Simulation summary

glassy InGaZnO₄, O atom (bonded to 1 In, 1 Ga and 2 Zn; 2.50 Å from the defect) at an O vacancy (charge +2; the missing O was bonded to 1 In, 2 Ga and 1 Zn; nearest metals In at 2.3 Å, Zn at 2.3 Å, Ga at 2.4 Å, Ga at 2.7 Å and Ga at 2.9 Å)
functional: r²SCAN
remark: such values missed their lab check; a learned potential made the glass; includes a lasting rearrangement of the glass
quadrupole coupling C_Q of ¹⁷O: -2.91 MHz
field-gradient asymmetry η: 0.77